First-principles data

RPBE+D3 predicts that monoclinic MgS6Zn5 [No. 8] (P = 8 GPa) has a theoretical Eg (direct) of 2.772 eV.